formula, symmetry, case, functional, remark, result
β-Si₃N₄(0001) covered with NH₂ (6.0 nm⁻²) and NH (6.0 nm⁻²), -, "band of the antisymmetric deformation of CH3 bonded to C (mixed with the bend of CH bonded to two C and Ru; 3 modes per cell) at the reacting site after the step N-H* + Ru(EtCp)(dmpd) → N-Ru(EtCp)* + Hdmpd (dmpd = 2,4-dimethylpentadienyl), 1.5 nm² supercell", r2SCAN+rVV10, such values missed their lab check in r2SCAN+rVV10; the product may have lower forms, intensity-weighted mean harmonic frequency 1485 cm^-1; harmonic vibrational frequency upon H-to-D isotopic substitution 1205 cm^-1
hydroxylated (1̄11) face of monoclinic-phase HfO₂ with singly coordinated OH at 2.3 nm⁻² and bridging OH at 2.3 nm⁻², -, "band of the Hf-F stretch of F bonded to Hf and Mo (mixed with the skeletal bend at Mo bonded to five F and two O; Hf-O stretch of OH bonded to two Hf; the lower in wavenumber of 2 such; one mode per cell) at the reacting site before the step O-MoF5* + H2O → O-MoF4(OH)* + HF (earlier: MoF6 binds at O-H and loses F as HF), 1.3 nm² supercell", DFT-PBEsol, "such values missed their lab check in r2SCAN+rVV10; other bonds also changed, which the equation doesn't show; less sure, as it couples to atoms that were held", harmonic frequency 402 cm^-1
α-cristobalite SiO2(101) with 4.9 single silanols per nm², -, "band of the wag of NH2 bonded to Hf (one mode per cell) at the reacting site after the step O-HfI3* + NH3 → O-HfI2(NH2)* + HI (earlier: HfI4 binds at O-H and loses I as HI), 1.6 nm² cell", rev-vdW-DF2, "such values missed their lab check in r2SCAN+rVV10; the product may have lower forms; less sure, as it couples to atoms that were held", harmonic frequency 510 cm^-1
zinc-blende Si₀.₅Ge₀.₅, -, "silicon monovacancy adjacent to boron on the germanium site (V_Si–B_Ge), an ordered alloy, charge 0, C3v symmetry, local vibrational mode: the 3rd highest of 3, 2-fold degenerate, in a phonon gap", DFT-r2SCAN, "its lab check passed, but had no case like this; a nearby empty level may soften the modes too much; may depend on the cell's size and k-points", harmonic vibrational frequency 274 cm^-1; harmonic vibrational frequency with the defect's ¹¹B replaced by ¹⁰B 276 cm^-1
c-In₂O₃, -, "nitrogen on the oxygen site adjacent to molybdenum on the indium site (N_O–Mo_In), charge +1, C1 symmetry, local vibrational mode: the highest of 2, mainly a stretch of Mo-N", RPBE at r2SCAN's lattice, "its lab check passed, but had no case like this", harmonic vibrational frequency 833 cm^-1
beta-Ga₂O₃, "C2/m, no. 12", "nitrogen on the oxygen site adjacent to carbon on the oxygen site (N_O–C_O), charge +1, at a 3-fold site of O, C1 symmetry, local vibrational mode: the 2nd highest of 2", RPBE at r2SCAN's lattice, "its lab check passed, but had no case like this; may lie within the host's longitudinal optical band", harmonic vibrational frequency 814 cm^-1
wurtzite ZnO, P63mc, "Ag on Zn's site next to Si on Zn's site, charge +2, C1 symmetry, local vibrational mode: the 4th highest of 4, mostly of atoms other than the defect's Si", DFT-r2SCAN, "its lab check passed, but had no case like this", harmonic vibrational frequency 775 cm^-1; harmonic LVM frequency ω with ³⁰Si instead of ²⁸Si as the defect Si atom 774 cm^-1
H-terminated Si(100)-(2×1) (one H per dimer atom), -, "band of the symmetric N-C stretch of CH3 bonded to N (mixed with the rock of CH3 bonded to N; one mode per cell) at the reacting site after the step Si-H* + Mo(NtBu)2(NMe2)2 → Si-Mo(NtBu)2(NMe2)* + HNMe2, 1.2 nm² supercell", DFT-PBEsol, the product may have lower forms, harmonic frequency 976 cm^-1